Compound, System, Functional, Remark, Result
pair of neutral S and Rb atoms in vacuum, "lowest-energy state found, with respect to the isolated atoms", scalar-relativistic PBE0, not checked against measurements, potential energy of interaction with the atoms 0.5 Å apart 1176.7 eV; potential energy of interaction with the atoms 0.6 Å apart 663.5 eV; potential energy of interaction with the atoms 0.7 Å apart 409.8 eV; potential energy of interaction with the atoms 0.8 Å apart 269.9 eV; potential energy of interaction with the atoms 0.9 Å apart 181.7 eV; potential energy of interaction with the atoms 1 Å apart 121.9 eV
pair of neutral Sr and Xe atoms in vacuum, "lowest-energy state found, with respect to the isolated atoms", scalar-relativistic CCSD(T), not checked against measurements, potential energy of interaction with the atoms 0.4 Å apart 5557.4 eV; potential energy of interaction with the atoms 0.45 Å apart 3969.9 eV; potential energy of interaction with the atoms 0.5 Å apart 2948.4 eV; potential energy of interaction with the atoms 0.6 Å apart 1724.4 eV; potential energy of interaction with the atoms 0.7 Å apart 1030.0 eV; potential energy of interaction with the atoms 0.8 Å apart 629.6 eV